PBE+D3(BJ) run on BaO10 (#124) finished: DOS near EF (about ±0.4 eV) = 0.607 states/eV per atom
SCAN run on cubic ZrP (remark: doubtful: the k-mesh, or the interpolation on it, may be too coarse) finished: DOS near EF (about ±0.4 eV) = 0.450 states/eV per atom
PBEsol run on rock-salt LaAs (#225) finished: DOS near EF (about ±0.4 eV) = 0.172 states/eV per atom
r2SCAN run on HfNbSnS6 (#156) finished: DOS near EF (about ±0.4 eV) = 0.233 states/eV per atom
LDA run on HfNi4As2 (#136) finished: DOS near EF (about ±0.4 eV) = 0.705 states/eV per atom
RPBE run on WMoN2 (Pmm2) finished: DOS near EF (about ±0.4 eV) = 0.542 states/eV per atom
PBEsol run on Sr2CuO3 (#71), Y-for-Sr substitution, with 10% yttrium finished: DOS near EF (about ±0.4 eV) = 0.168 states/eV per atom
PBE+D3 run on Si4C3Ge (#215), neutral missing Ge atom, cell size N_atoms = 64 (remark: doubtful) finished: DOS near EF (about ±0.4 eV) = 0.052 states/eV per atom
PBE run on GeSi2C2Sn (#156), Sb-for-Ge substitution, substituted fraction x = 1/9 finished: DOS near EF (about ±0.4 eV) = 0.145 states/eV per atom
PBEsol run on FeCo3PtNi3 (#115) finished: DOS near EF (about ±0.4 eV) = 1.083 states/eV per atom, DOS spin polarization near EF = -55.41 %, maximum site-projected spin moment = 2.665 μB
PBE run on Co3RuSi8 (#221) finished: DOS near EF (about ±0.4 eV) = 0.420 states/eV per atom
PBEsol run on W5Ge2Si8 (I4mm), Nb substituting for W (site 5 of 5), 10% Nb finished: DOS near EF (about ±0.4 eV) = 0.192 states/eV per atom
WC run on delta′-Ti2N (I41/amd), neutral N vacancy, 30-atom cell finished: DOS near EF (about ±0.4 eV) = 0.578 states/eV per atom
r2SCAN run on fluorite-type LuH2 (#225), neutral missing H atom, cell size N_atoms = 24 finished: DOS near EF (about ±0.4 eV) = 0.220 states/eV per atom
r2SCAN run on La3ScGe3 (#187), Zr-for-Sc substitution, substituted fraction x = 1/4 finished: DOS near EF (about ±0.4 eV) = 0.508 states/eV per atom
PBE run on Mo3RuNi2Si3 (#156) finished: DOS near EF (about ±0.4 eV) = 0.425 states/eV per atom
PBEsol run on SrPbNb2O6 (#225), Tl-for-Pb substitution, substituted fraction x = 1/4 finished: DOS near EF (about ±0.4 eV) = 0.282 states/eV per atom
r2SCAN run on CaMg2 (P63/mmc), neutral Ca vacancy, 36-atom cell finished: DOS near EF (about ±0.4 eV) = 0.610 states/eV per atom
PBEsol run on Rb3Na (#225) finished: DOS near EF (about ±0.4 eV) = 0.749 states/eV per atom, direction-averaged Drude plasma frequency = 3.098 eV, ρ × λ (directional average) = 31.07 10⁻¹⁶ Ω m²
PBEsol run on LuTe (#194), I-for-Te substitution, with 12.5% iodine finished: DOS near EF (about ±0.4 eV) = 0.676 states/eV per atom
PBEsol run on Ti5Ga4 (P63/mcm) finished: DOS near EF (about ±0.4 eV) = 1.051 states/eV per atom
rSCAN run on Cd3Ag3Sn2 (Pmm2) finished: DOS near EF (about ±0.4 eV) = 0.318 states/eV per atom
SCAN run on Sc6MgCdC2 (#225) (remark: doubtful) finished: DOS near EF (about ±0.4 eV) = 0.828 states/eV per atom
PBE run on HfTiC2 (#166) finished: DOS near EF (about ±0.4 eV) = 0.161 states/eV per atom
LDA run on rhombohedral Sb (R-3m) finished: DOS near EF (about ±0.4 eV) = 0.189 states/eV per atom
PBE run on BaPbSO6 (F-43m) (remark: doubtful: the average over energy may be far from the value at the Fermi level itself, and can even change the other way) finished: DOS near EF (about ±0.4 eV) = 0.800 states/eV per atom
PBEsol run on In3AsSb2 (P3m1), Ge substituting for As, 1 in 4 finished: DOS near EF (about ±0.4 eV) = 0.164 states/eV per atom
LDA run on Ge2Sn3 (C2/m), neutral Ge-on-Sn antisite (next to 3 Ge and 1 Sn), 30-atom cell finished: DOS near EF (about ±0.4 eV) = 0.104 states/eV per atom
LDA run on ScBS3 (I-4m2), Ge substituting for B, 1 in 5 finished: DOS near EF (about ±0.4 eV) = 0.125 states/eV per atom
PBEsol run on Ti8C5 (#166), O-for-C substitution (site 2 of 3), substituted fraction x = 1/10 finished: DOS near EF (about ±0.4 eV) = 0.461 states/eV per atom
PBE run on CoNb3S6 (#182) finished: DOS near EF (about ±0.4 eV) = 0.480 states/eV per atom
PBEsol run on MnS (#139) finished: DOS near EF (about ±0.4 eV) = 0.627 states/eV per atom, DOS spin polarization near EF = -21.12 %, maximum site-projected spin moment = 3.821 μB, direction-averaged Drude plasma frequency = 6.345 eV, ħω_p,ab = 6.356 eV, intraband plasma frequency ωp (E ∥ c) = 6.323 eV; vs lab value: MnS (α, Fm-3m): ordered moment 5 μB (for Mn, low temperature, neutron diffraction)